First-principles data

crystal & space group & system & method & result \\
\hline
tetragonal Sn₄La₁₀O₃ & No. 139 & neutral La vacancy (V_{La}) (site 3 of 4), supercell of 34 atoms & PBEsol & density of states within about 0.4 eV of the Fermi level 0.829 states/eV per atom \\
monoclinic Sn₃TiS₄Te₄ & No. 12 & - & HSE06 & density of states within about 0.4 eV of the Fermi level 0.242 states/eV per atom \\
orthorhombic V₃Ti₃W₂Si₈ & No. 25 & - & HSE03 & density of states within about 0.4 eV of the Fermi level 0.418 states/eV per atom \\
MnFeCo2 & P4/mmm & Ni substituting for Fe, 25% Ni & PBEsol & density of states within about 0.4 eV of the Fermi level 0.914 states/eV per atom; spin polarisation near the Fermi level 9.02 %; net spin moment of the cell 32.48 μB; largest spin moment on one atom 2.793 μB \\
Ba3LaSn2O9 & P-3m1 & Ga substituting for Sn, 1 in 4 & PBEsol & density of states within about 0.4 eV of the Fermi level 0.699 states/eV per atom \\
SrCaSi4 & P-3m1 & - & M06-SX & density of states within about 0.4 eV of the Fermi level 0.130 states/eV per atom \\
monoclinic NiMgSi₃ & No. 12 & Cu on the Ni site (Cu_{Ni}), on 1 of 10 sublattice sites & HSE06 & density of states within about 0.4 eV of the Fermi level 0.193 states/eV per atom \\
cubic AuSr₆Ba₂ & No. 225 & - & mBEEF & density of states within about 0.4 eV of the Fermi level 1.107 states/eV per atom \\
Cr3W2 & C2/m & - & HSE06 & density of states within about 0.4 eV of the Fermi level 0.433 states/eV per atom \\
tetragonal NbSr₂O₄ & No. 139 & In on the Nb site (In_{Nb}), on 1 of 5 sublattice sites & AM05 & density of states within about 0.4 eV of the Fermi level 0.267 states/eV per atom \\
tetragonal Al₃Cu₂Pt₃ & No. 99 & Cd on the Cu site (Cd_{Cu}) (next to 8 Al and 4 Pt), on 1 of 8 sublattice sites & HSE06 & density of states within about 0.4 eV of the Fermi level 0.292 states/eV per atom \\
tetragonal Nb₄MnTi₁₅Hf₄N₂₄ & No. 107 & - & PBEsol & density of states within about 0.4 eV of the Fermi level 0.426 states/eV per atom; spin polarisation near the Fermi level 2.92 %; largest spin moment on one atom 3.354 μB \\
tetragonal Au₄RhSc₅ & No. 123 & neutral Au vacancy (V_{Au}) (14-fold site), supercell of 40 atoms & rMS-RPBEl & density of states within about 0.4 eV of the Fermi level 0.672 states/eV per atom \\
Pt7Cu & Fm-3m & Ag substituting for Pt (next to 12 Pt), 1 in 28 & r²SCAN & density of states within about 0.4 eV of the Fermi level 1.079 states/eV per atom \\
cubic InPt₄Ba & No. 216 & neutral In vacancy (V_{In}), supercell of 24 atoms & HSEsol & density of states within about 0.4 eV of the Fermi level 0.318 states/eV per atom \\
Co9B2Si4 & I-42m & neutral Co vacancy (12-fold site), 30-atom cell & HSE06 & density of states within about 0.4 eV of the Fermi level 0.162 states/eV per atom; spin polarisation near the Fermi level 47.91 %; net spin moment of the cell 15 μB; largest spin moment on one atom 1.432 μB \\